Calculated properties

DFT-HSE06 gives a (100)-oriented tetragonal MgHg$_4$Se$_5$ surface in I$\bar{4}$m2, #119 (thickness t = 4.3 Å) an IP of 5.97 eV. DFT-r2SCAN gives a (110)-oriented orthorhombic VSnS$_4$ surface in Imma, #74 (thickness t = 4.9 Å) a work function φ of 5.51 eV. DFT-PBEsol predicts that orthorhombic Fe$_2$Ru$_3$CoAl$_6$ in Amm2, #38 has a formation energy per atom of -0.53 eV atom⁻¹. DFT-r2SCAN gives a (10$\bar{1}$0)-oriented hexagonal Mg$_3$RhPt$_2$In$_3$ surface in P$\bar{6}$2m, #189 (thickness t = 13.3 Å) an electronic density of states near the Fermi level (within about 0.2 eV) of 0.458 states/eV per atom. DFT-r2SCAN gives orthorhombic In$_4$GaTe$_5$ in Immm, #71 an atomic volume of 29.3 A^3/atom. DFT-HSE06 predicts that a (100)-oriented tetragonal IrSn$_4$ surface in P4/nbm, #125 (thickness t = 9.5 Å) (remark: doubtful: it includes the strain energy of another functional's geometry) has a surface formation energy of 1.05 J/m^2. DFT-r2SCAN predicts that orthorhombic Ba$_2$Y$_2$AgAuTe$_6$ in Amm2, #38 has a crystallographic density D$_x$ of 6.473 g/cm^3, an average nearest-neighbor distance ⟨d$_{NN}$⟩ of 2.954 Å, a cell parameter a of 11.50 Å, a unit-cell edge length b of 4.505 Å, a c of 15.09 Å and an avg. distance from Ag to its 4 NNs of 2.801 Å. DFT (LDA) predicts that a neutral Te-on-Sn antisite in CdSn2Te3 in I4/mmm (30-atom cell, from the pure elements) (remark: doubtful: it includes the strain energy of another functional's geometry) has an energy of formation of 0.90 eV. DFT-PBEsol gives orthorhombic SrCa$_3$Pd$_4$P$_4$ in Pmm2, #25 a formation energy per atom of -1.04 eV atom⁻¹. DFT-PBEsol gives the point defect Au$_\text{Co}$ in cubic MnCoPtZn in F$\bar{4}$3m, #216 (1/8 substitution) a ΔE$_{sub}$ of -0.04 eV. DFT-PBEsol predicts that the point defect C$_\text{N}$ (next to 3 Sc and 3 Y) in trigonal YSc$_4$InN$_6$ in P$\bar{3}$m1, #164 (1/18 substitution) has a calculated energy separation between the highest filled and lowest empty states of 0.000 eV. In the lab, AlPO4 (phase not stated) shows an optical gap of 8.1 eV. mTASK gives orthorhombic AlPO$_4$ in Cmcm, #63 a calculated widest gap in the density of states around E$_F$ of 8.171 eV and a calculated energy separation between the highest filled and lowest empty states of 8.171 eV. SevenNet-l3i5 (machine-learned potential) predicts that tetragonal Cs$_2$ZnCl$_4$F in P4/mmm, #123 has an atomic volume of 32.4 A^3/atom. r2SCAN-L predicts that GeSi4C4Sn in Cm has an electronic density of states near the Fermi level (within about 0.4 eV) of 0.103 states/eV per atom. DFT-HSE06 gives a (100)-oriented tetragonal La$_2$NBi surface in P4/nmm, #129 (thickness t = 9.5 Å) a calculated band gap of 0.88 eV. DFT-HSE06 predicts that the neutral point defect V$_\text{O}$ (site 1 of 8) in monoclinic HfZrGe$_2$O$_8$ in Pm, #6 (24-atom cell, chemical potentials of the pure elements) (remark: doubtful: it includes the strain energy of another functional's geometry) has an energy of formation of 4.85 eV. DFT-r2SCAN gives monoclinic RbAg$_3$Se$_2$ in C2/m, #12 a formation energy per atom of -0.52 eV atom⁻¹. DFT-r2SCAN gives a (001)-oriented tetragonal Zr$_4$TaN$_4$ surface in I4/m, #87 (thickness t = 9.2 Å) a work function φ of 2.95 eV. DFT (LDA) predicts that a neutral Se vacancy (site 4 of 6) in BiSb5Se6Te3 in P1 (30-atom cell, from the pure elements) (remark: doubtful: it includes the strain energy of another functional's geometry) has an energy of formation of 1.51 eV. MACE-MPA-0+D3(BJ) (machine-learned potential) predicts that a neutral Se vacancy (site 2 of 4) in Na2B2Se7 in P-1 (44-atom cell, from the pure elements) has an energy of formation of 0.73 eV. r2SCAN+rVV10 gives a neutral In-on-Al antisite (next to 3 P and 1 Sb) in In3Al2P4Sb in Cm (30-atom cell) a calculated widest gap in the density of states around E$_F$ of 0.796 eV and a calculated energy separation between the highest filled and lowest empty states of 0.796 eV. r2SCAN+D3(BJ)-ATM predicts that tetragonal La$_4$PS$_3$ in I4/mmm, #139 has an electronic density of states near the Fermi level (within about 0.4 eV) of 0.466 states/eV per atom. DFT-PBEsol predicts that tetragonal CaZrP in P4/nmm, #129 has a formation energy per atom of -1.00 eV atom⁻¹. r2SCAN+rVV10 gives the neutral point defect V$_\text{As}$ in tetragonal Nb$_4$NiAs in P4/mcc, #124 (24 atoms per supercell) an electronic density of states near the Fermi level (within about 0.4 eV) of 0.957 states/eV per atom. DFT-PBEsol gives a neutral Ba vacancy (13-fold site) in Ba7Al10 in R-3m (34-atom cell, Ba-rich) an energy of formation of 1.96 eV. optB88-vdW gives ZrTi3B2 in Cm a formation energy per atom of -0.49 eV atom⁻¹. DFT-PBEsol gives the point defect Hf$_\text{Zn}$ in wurtzite ZnS (1/18 substitution) (remark: doubtful: the moment doesn't fit the electron count, so bands are partly filled on this k-mesh) a net spin magnetic moment per cell of 1.75 Bohr magnetons and a maximum local spin moment of 0.649 Bohr magnetons. r2SCAN+rVV10 predicts that monoclinic MgLu$_2$TiO$_6$ in P2$_1$/c, #14 has an atomic volume of 10.8 A^3/atom. DFT-PBEsol predicts that the neutral point defect Li$_\text{i}$ in trigonal RuTlTeO$_6$ in P312, #149 (27 atoms per supercell) has a largest host-atom relaxation distance of 0.121 Å. DFT (LDA) predicts that a (100)-oriented tetragonal Ti$_2$Co$_2$Al surface in P4/mbm, #127 (thickness t = 10.1 Å) has a work function φ of 3.92 eV. DFT-HSE06 predicts that F substituting for O (4-fold site) in KAgCO3 in Ibca (1 in 12) has a calculated widest gap in the density of states around E$_F$ of 1.652 eV, a calculated energy separation between the highest filled and lowest empty states of 0.838 eV, a net spin magnetic moment per cell of 1 Bohr magnetons and a maximum local spin moment of 0.076 Bohr magnetons. DFT-HSE06 predicts that a (100)-oriented orthorhombic SrZnOTe surface in Cmc2$_1$, #36 (thickness t = 8.5 Å) has an IP of 5.38 eV.